DFT results

| formula | functional | remark | result |
|---|---|---|---|
| cubic SrF2(111)/trigonal La2O3(0001), coincidence cell 3 | r²SCAN+rVV10 | - | work of separation 0.455 J m⁻²; shortest distance across the interface 2.38 Å; interface dipole -0.227 eV |
| film of a-Si0.6Y0.4O1.31N0.33 on 4H-SiC | r²SCAN | a learned potential made the glass | ρ (insulator) 3.56 g/cc; insulator's high-frequency relative permittivity ε∞ 3.12 |
| orthorhombic Hf3AlN(001)/hexagonal GaN(0001)B, coincidence cell 4 | r²SCAN+rVV10 | this method failed a lab check: work of separation | work of separation 4.00 J m⁻² |
| Fm-3m LaS(100) on Fm-3m Ag(100) | r²SCAN+rVV10 | - | work of separation 1.31 J m⁻²; shortest distance across the interface 3.41 Å; contact potential difference Φ(LaS) − Φ(Ag) -2.25 eV |
| cubic CdS(100)/cubic Si(100) | r²SCAN+rVV10 | - | shortest distance across the interface 2.15 Å; interface dipole 1.30 eV |
| PbFI/MoSi2N4 bilayer | r²SCAN+rVV10 | - | binding energy per unit area 14.1 meV/Å^2; separation between the two sheets 3.53 Å; interface dipole 0.0435 eV |
| P4/nmm BiOI(001) on P41212 TeO2(100) | r²SCAN+rVV10 with HSE06 band edges | - | Ev(BiOI) - Ev(TeO2) -0.388 eV; Ec(BiOI) - Ec(TeO2) -2.50 eV |
| orthorhombic SrSn(111) on rhombohedral BaSnF6(11-20) | r²SCAN+rVV10 with HSE06 band edges | this method failed a lab check: a barrier's change between two metals on one substrate | n-type SBH 0.172 eV; p-type SBH 7.58 eV |